Compound	Case	Theory	Remark	Arithmetic mean of the H-O ICOHP over added H atoms bonded to 1 O [eV]	Mean ICOBI per H–O bond, added H with 1 O neighbors
initially bare (110)-oriented rutile GeO2 after a surface uptake of 0.9 × 10¹⁴ HBr/cm²	1.07 nm² surface cell	r2SCAN+rVV10	from a provisional projection; sensitive to the slab's thickness	-8.74	0.71